When a (10-10) film of La6GaSb2 (about 15 Å thick (on the ordered crystal's own axes), with Lu for the outermost La) is calculated with DFT-HSE06, the density of electronic states g(E) within roughly 0.2 eV on either side of the Fermi level is 0.991 states/eV per atom. We ran MS1 on orthorhombic BeHgZnTe<sub>3</sub> in Imm2, #44 and found that its computed smallest direct gap is 0.968 eV. When tetragonal Zr<sub>2</sub>PdH<sub>2</sub> in I4/mmm, #139 is calculated with DFT-PBEsol, the average volume per atom is 12.5 Å³/atom. When P substituting for N (next to 3 Sc and 3 Ti) in Sc2Ti2N3 in P-1 (1 in 15) is calculated with DFT (LDA) (remark: doubtful: it includes the strain energy of another functional's geometry), the substitution energy is 3.81 eV. When monoclinic Sc<sub>4</sub>CuTe in P2<sub>1</sub>/m, #11 is calculated with r2SCAN+SOC, the density of electronic states g(E) within roughly 0.4 eV on either side of the Fermi level is 0.953 states/eV per atom. When a (010) slab of monoclinic La<sub>2</sub>ScInO<sub>6</sub> in P2<sub>1</sub>/c, #14 (8.5 Å film) is calculated with r2SCAN+D3(BJ)-ATM, the conduction band minimum below the vacuum level is 2.65 eV. When an isolated sheet of In<sub>2</sub>Si<sub>2</sub>P<sub>3</sub>Br<sub>3</sub> is calculated with HLE16 (remark: doubtful), the conduction band minimum below the vacuum level is 5.18 eV. When the point defect P<sub>S</sub> (next to 4 Zn) in tetragonal ordered Mg<sub>0.4</sub>Zn<sub>0.6</sub>S<sub>0.8</sub>Se<sub>0.2</sub> in I-4m2, #119 (1 in 12) is calculated with r2SCAN+D3(BJ)-ATM, the total spin moment per cell is 1 Bohr magnetons and the maximum site-projected spin moment is 0.332 Bohr magnetons. We ran DFT-r2SCAN on the point defect W<sub>V</sub> (next to 4 Pt and 10 V) in tetragonal V<sub>7</sub>Pt in I4/mmm, #139 (1 in 28) and found that its density of electronic states g(E) within roughly 0.4 eV on either side of the Fermi level is 0.830 states/eV per atom. When a (100) slab of tetragonal CaNiAsN in P4/nmm, #129 (5.5 Å film) is calculated with DFT-r2SCAN, the surface energy per unit area is 1.20 J/m2. We ran DFT-r2SCAN on a (11-20) slab of rhombohedral RbCaCl<sub>3</sub> in R3c, #161 (7.5 Å film) and found that its surface energy per unit area is 0.28 J/m2. We ran DFT-PBEsol on InGaAl4As6 in Cm and found that its m<sub>h</sub>* (harmonic average over directions) is 0.167 m_e. When the point defect Ga<sub>Si</sub> in tetragonal La<sub>2</sub>InSi<sub>2</sub> in P4/mbm, #127 (1 in 12) is calculated with r2SCAN+SOC (remark: doubtful: it includes the strain energy of another functional's geometry), the substitution energy is 0.06 eV. When the point defect Pb<sub>Al</sub> in rhombohedral Ta<sub>2</sub>NiAl<sub>3</sub> in R-3m, #166 (1 in 12) is calculated with r2SCAN+SOC, the substitution energy is 2.81 eV. We ran PBEsol+DMFT on the point defect Re<sub>Mn</sub> in tetragonal VMnAl<sub>2</sub> in P4/mmm, #123 (1 in 8) and found that its max. long-lived d moment (PM state) is 2.594 Bohr magnetons and its maximum short-time (τ = 0) d-shell moment is 2.960 Bohr magnetons. We ran DFT-r2SCAN on the (001) surface of SrRuPb2O6 in P21/c (16.6 Å film) (remark: doubtful) and found that its work function is 4.02 eV. When a (010) slab of orthorhombic TiCoAl in Cmcm, #63 (10.4 Å film) is calculated with DFT-r2SCAN, the surface energy per unit area is 1.66 J/m2. We ran rVV10 on rhombohedral Nb<sub>2</sub>Sb<sub>12</sub>Te<sub>21</sub> in R-3, #148 (far pair) and found that its total spin moment per cell is 4 Bohr magnetons, its maximum site-projected spin moment is 1.349 Bohr magnetons and its pairwise interaction energy ΔE<sub>int</sub> (positive = repulsive) is -0.109 eV. When rhombohedral Li<sub>2</sub>PbGeCl<sub>6</sub> in R3, #146 is calculated with DD-r2SCANH, the computed largest spacing between adjacent energy levels near the Fermi level is 5.962 eV and the computed electronic gap between occupied and empty levels is 5.962 eV. When monoclinic ordered Si<sub>0.5</sub>Ge<sub>0.4</sub>Sn<sub>0.1</sub> in Cm, #8 is calculated with DFT-HSE06, the computed largest spacing between adjacent energy levels near the Fermi level is 0.784 eV and the computed electronic gap between occupied and empty levels is 0.784 eV. When a (110) slab of cubic KVCl<sub>6</sub> in F-43m, #216 (10.2 Å film) is calculated with DFT-PBEsol, the ionization potential (IP) is 7.20 eV. We ran vdW-DF3-opt1 on YCuSTe in P21/c and found that its average volume per atom is 21.0 Å³/atom. When the (11-20) surface of MgCd4S5 in R3m (4.1 Å film) is calculated with DFT-r2SCAN, the conduction band minimum below the vacuum level is 3.61 eV. When tetragonal V<sub>3</sub>FePt<sub>12</sub> in P4/mmm, #123 is calculated with DFT-r2SCAN, the ΔH<sub>f</sub> is -0.47 eV/atom.